First-principles data

Within optB86b-vdW on r²SCAN geometries, a Nb dopant on a Ti site (Nb_{Ti}) in Ti2N [P42/mnm, #136] (remark: not checked against measurements) is found to have a solution energy of Nb relative to bulk Nb and bulk Ti of 0.68 eV.
Within r²SCAN, an O atom (bonded to 3 In and 1 Ga; 3.58 Å from the defect) at interstitial H (charge -1; as a hydroxyl; nearest metals Ga at 2.5 Å, In at 2.6 Å, In at 2.7 Å, Ga at 2.8 Å and In at 3.5 Å) in amorphous indium-gallium oxide (2:1 In:Ga) (remark: such values missed their lab check; a learned potential made the glass; it may ionize in a larger cell; metals trap two of the electrons, and in HSE06 such forms are almost never as stable as charge +1) is found to have a ¹⁷O C_Q of 3.63 MHz and an electric-field-gradient (EFG) asymmetry η of 0.45.
An H atom (of a hydroxyl; nearest O at 1.020 and 1.54 Å; its O has In at 2.14 Å (which has 5 O), In at 2.19 Å (5 O), In at 2.34 Å (5 O)) at interstitial H (charge -1; as a hydroxyl; nearest metals Ga at 2.5 Å, In at 2.5 Å, In at 2.7 Å, In at 2.7 Å and In at 2.8 Å) in amorphous indium-gallium oxide (1:1 In:Ga) was studied in HSE06 on r²SCAN geometries (remark: such values missed their lab check, which had only other elements; a learned potential made the glass; it may ionize in a larger cell; metals trap two of the electrons, and in HSE06 such forms are almost never as stable as charge +1; includes a lasting rearrangement of the glass), where its ²H quadrupolar coupling constant (C_Q) equals 0.146 MHz and its electric-field-gradient (EFG) asymmetry η equals 0.06.
Within GGA-PBEsol, diffusion of S through the fcc Ir lattice (remark: the same calculation in r2SCAN missed its lab check) is found to have an energy barrier for migration of the pair formed by S on an Ir site and an Ir vacancy of 1.97 eV.
an N vacancy plus Cl close to the interface between Al2O3 and the (0001) face of Al0.25Ga0.75N (d = 1.5 Å into Al0.25Ga0.75N, interface 1: Ga-polar Al0.25Ga0.75N(0001)/Al2O3) was studied in HSE06 (remark: one site in one model; shallow levels aren't counted), where its stable charge state at the VBM of Al0.25Ga0.75N equals 2 e and its equilibrium charge state with EF at the conduction band edge of Al0.25Ga0.75N equals 0.00 e.
Within ωB97M-V//ωB97X-D3(BJ), the gas-phase ligand exchange Ni(CH2CHCH2)Cp + Al(C2H5)3 → Ni(C2H5)Cp + Al(CH2CHCH2)(C2H5)2 (remark: not checked against measurements) is found to have an enthalpy of reaction at 298 K of 80.2 kJ mol⁻¹, a ΔrG(100 °C, 1 bar) of 79.7 kJ mol⁻¹, a ΔrG(200 °C, 1 bar) of 78.9 kJ mol⁻¹, a ΔrG(300 °C, 1 bar) of 77.9 kJ mol⁻¹ and a ΔrG(400 °C, 1 bar) of 76.9 kJ mol⁻¹.
Within rev-vdW-DF2, the band of the O-H stretch of hydrogen-bonded OH bonded to Ga and In (one mode per cell) at the reacting site before the step O-H* + O-SiMe2(NMe2)* → (O)2SiMe2* + HNMe2 (earlier: SiMe2(NMe2)2 binds at O-H and loses NMe2 as HNMe2) on a-InGaZnO4 terminated by OH at an areal density of 6.9 nm⁻² (1.2 nm² per periodic cell) (remark: one small patch, and a learned potential made the glass) is found to have an average length of the stretching bonds of 1.045 Å.
Within LC-ωPBE-D3(BJ)/SMD//B3LYP-D4, the aqueous cleavage of the Ge-Si bond of Ge(OH)-Si at a corner of a ten-atom cage cut from silicon and capped with H, as on a (111) face, with Si elsewhere (a cluster model of SiGe) by OH⁻ (1 M etchant, 3 more waters treated explicitly, associative channel) (remark: this method missed its lab check; ωB97M-V's barriers for Ge and SiGe are far above those from measured etch rates) is found to have an overall free-energy barrier ΔG‡ (25 °C, largest climb from the reactants or any earlier minimum) of 112.4 kJ mol⁻¹ and a per-bond log10 TST rate (rate in s⁻¹) for 1 M etchant at T = 25 °C of -6.9.
A Si antisite on the Hf site next to a P dopant on a Si site (Si_{Hf}–P_{Si}) in hafnon (HfSiO4) (charge +1, atom: P with 4 O at 1.51 to 1.56 Å, part of the defect) was studied in PBEsol ΔSCF on r²SCAN geometries (remark: such values missed their lab check, which had only other elements), where its P 2p binding energy minus that of phosphorus substituting for silicon in charge state +1 equals -0.57 eV.
Within HSE06 on r²SCAN+rVV10 geometries, the non-polar Pbcn phase of Hf0.5Zr0.5O2 with 6.25% of the cations replaced by Y and 3.12% by W (no applied stress, one SQS realization with cell contents Zr15Hf14Y2WO64) (remark: not checked against measurements) is found to have a highest occupied level relative to that of the polar Pca2_1 phase, aligned at the anions of -0.33 eV and a CBM relative to the polar Pca21 phase's CBM, anion-aligned of 0.23 eV.
H in an interstitial position next to a Li dopant on an Al site (H_{i}–Li_{Al}) in w-AlN (charge 0, spin 1/2, about Cs symmetry, nucleus: Al with 4 N at 1.88 to 1.90 Å, 4.63 Å from the atom with the most spin, mean of 2 alike) was studied in PBEsol on HSE06 geometries (remark: the isotropic part lacks core polarization), where its isotropic component of the aluminum-27 hyperfine interaction equals -2.24 MHz and its axial part b of the aluminum-27 hyperfine interaction (A∥ = A_iso + 2b) equals 1.36 MHz.
gaseous AsMe2(NEtMe) (name: (ethylmethylamino)dimethylarsine) was studied in ωB97M-V//ωB97X-D3(BJ) (remark: not checked against measurements), where its VIE equals 7.90 eV and its adiabatic ionisation energy equals 7.25 eV.
One Cl2 molecule in a-GeS2 (closest guest–host pair Cl···S at 3.04 Å, in one cell's bottleneck centred 1.77 Å from the nearest atom of the glass without the guest) was studied in r²SCAN+rVV10 (remark: not checked against measurements; a learned potential made the glass; for the intact gas, which may also react with the glass; the gas reacts beyond the saddle; the barrier is only a lower bound for its path), where its bottleneck energy of the easiest permeation path through the glass, relative to the permeant in vacuum equals 0.45 eV, its energy barrier for diffusion along the easiest path through the glass (highest point minus lowest-energy site) equals 0.92 eV and its ZPE-corrected minus uncorrected permeation barrier equals 0.02 eV.
Within LAK on r²SCAN geometries, InGaZnO4 (R3m) with W on 6.25% of the Zn sites (7.7×10²⁰ cm⁻³) (crystal with Ga and Zn in separate layers, periodic array of neutral dopants, at the undoped r2SCAN lattice, site symmetry 3m, no spin-orbit coupling) (remark: not checked against measurements) is found to have a ratio of doped to pristine band group velocity at the Fermi level, with supercell folding corrected for of 1, a Bloch character of the unfolded band at the Fermi energy of 98 %, a relative W weight in the band's Fermi-surface states of 0.9 % and a percentage contribution of the replaced atom to the undoped band at the Fermi level of 0.5 %.
sphalerite-type GaN with Sr and Hf occupying 8.33% and 8.33% of the cation sublattice, respectively (no applied stress, one SQS realization with cell contents Ga40Sr4Hf4N48) was studied in r²SCAN+rVV10, where its effective coordination number of gallium equals 4.0, its average first-shell bond length of Ga equals 1.958 Å, its effective coordination number of hafnium equals 4.0, its average first-shell bond length of Hf equals 2.055 Å, its effective coordination number of strontium equals 3.9 and its average first-shell bond length of Sr equals 2.399 Å.
An O atom (of a hydroxyl; neighbours Zn at 2.14 Å (which has 5 O), In at 2.17 Å (6 O), In at 2.22 Å (6 O); H at 0.980 Å; 0.98 Å from the defect) at interstitial H (charge +1; as a hydroxyl; nearest metals In at 2.6 Å, In at 2.6 Å, Zn at 2.7 Å, Zn at 2.8 Å and Zn at 3.0 Å) in amorphous indium-zinc oxide (2:1 In:Zn) (broadened by 1 eV, energy scale aligned to the experimental peak of ZnO) was studied in LAK with a full core hole on r²SCAN geometries (remark: not checked against measurements; a learned potential made the glass; includes a lasting rearrangement of the glass), where its O K-edge XAS peak cross-section (1st of 2 peaks) equals 1.53 Mb and its σ_abs at O K-edge peak 2 of 2 equals 0.78 Mb.
CH3OH* → CH2OH* + H* on Mo(110) precovered with 8.0 O/nm² (slab cell with a surface area of 1.12 nm²) was studied in harmonic transition-state theory on RPBE//rev-vdW-DF2, where its 200 °C forward rate constant, log10(k/s⁻¹) equals -1.5, its 300 °C forward rate constant, log10(k/s⁻¹) equals 0.8, its 400 °C forward rate constant, log10(k/s⁻¹) equals 2.5 and its common logarithm of the rate constant of the back reaction in s⁻¹ per site, at 300 °C and unit coverages equals 3.4.
the conversion of adsorbed MoCl4 and adsorbed SiH3 into adsorbed MoCl3 and adsorbed SiH3Cl on Si-terminated Mo5Si3(110) was studied in harmonic transition-state theory on RPBE//rev-vdW-DF2 (remark: the barrier may be far too high, as the path may not begin at the reactant's lowest pose; the path may not begin at the reactant's pose), where its common logarithm of the rate constant of the back reaction in s⁻¹ per site, at 300 °C and unit coverages equals -3.8.
A vacant O site next to a Ga dopant on a Zn site (Va_{O}–Ga_{Zn}) in wurtzite ZnO (overall spin moment 1 μB when the defect charge is +2, 0 μB when it is +1) was studied in HISS (remark: one charge is never the lowest (negative U); the pair isn't bound at some charges; such values missed their lab check), where its Franck–Condon relaxation energy in charge state +2 after a vertical transition from charge state +1 equals 1.29 eV, its HR factor, q = +2, starting at the q = +1 geometry equals 73, its effective vibrational energy ħΩ of the charge +2 state along the +2/+1 configuration coordinate equals 16 meV, its Franck–Condon relaxation energy in charge state +1 after a vertical transition from charge state +2 equals 1.24 eV, its HR factor, q = +1, starting at the q = +2 geometry equals 58 and its effective vibrational energy ħΩ of the charge +1 state along the +2/+1 configuration coordinate equals 19 meV.
Within LDA, a rutile TiO2/ZrO2 (101) superlattice (alternating 1 and 3 cation planes, zero stress, space group Pc, ideal rutile axes) (remark: the same calculation in r2SCAN+rVV10 missed its lab check; the cell is polar, so this may be a frozen ferroelectric's response; undoped rutile TiO2 comes out much too soft) is found to have a frequency of the soft mode polarized along a of 190 cm-1, a soft-mode frequency along the b axis of 89 cm-1, a soft-mode frequency (E ∥ c) of 210 cm-1, a soft-mode fraction of the ionic dielectric tensor component ε_ion,aa of 0.52, a fraction of the b-axis ionic permittivity due to the soft mode of 0.10 and a relative weight of the soft mode in the phonon part of the permittivity (E ∥ c) of 0.11.
Within HSE06 on r²SCAN geometries, interstitial C at the C-core Lomer dislocation of edge character in SiC [F-43m, #216] (Burgers vector 1/2⟨110⟩, line along ⟨110⟩, glide plane (001), core structure: 5/7 ring, one defect per 12.3 Å of line) (remark: the same calculation in r2SCAN missed its lab check in Si; may be much too strong, as the cell's other dislocations add to the shear; the crystal between the cell's cores is strongly sheared) is found to have a binding energy to the dislocation in charge state +1 (positive = attractive) of 2.77 eV, a binding energy to the dislocation in charge state +2 (positive = attractive) of 2.78 eV and a binding energy to the dislocation in charge state 0 (positive = attractive) of 3.24 eV.
Within r²SCAN, H in an interstitial position next to a vacant As site (H_{i}–Va_{As}) in zinc-blende GaAs [F-43m, #216] (charge 0, Cs symmetry, local vibrational mode: the 2nd highest of 3, a bend or wag of H across its bond to Ga) (remark: the cell may be too small; less sure, as it changed much with one k-point) is found to have a ν_harm of 532 cm-1 and an ω_harm (defect H → D) of 383 cm-1.
Within r²SCAN, an O atom (bonded to 2 In and 1 Ga; 4.00 Å from the defect) at interstitial H (charge +1; as a hydroxyl; nearest metals Ga at 2.2 Å, In at 2.6 Å, In at 2.6 Å, In at 2.7 Å and In at 2.7 Å) in amorphous indium-gallium oxide (3:1 In:Ga) (remark: not checked against measurements; a learned potential made the glass; without the cell's charged background, about 0.2 eV higher per unit of positive charge; with the core hole its sign may differ) is found to have an O 1s binding energy shift in the initial-state approximation, relative to the O mean in the pristine film of -0.36 eV and an initial-state ΔBE(O 1s) vs. the same atom without the defect of 0.09 eV.
Within HSE06 on r²SCAN geometries, an O atom (bonded to 3 Ga; 3.01 Å from the defect) at interstitial H (charge +1; as a hydroxyl; nearest metals Ga at 2.2 Å, Ga at 2.5 Å, In at 2.6 Å, Ga at 2.8 Å and Ga at 3.0 Å) in amorphous In-Ga oxide (In:Ga = 1:5) (remark: such values missed their lab check; a learned potential made the glass) is found to have a ¹⁷O C_Q of 4.42 MHz.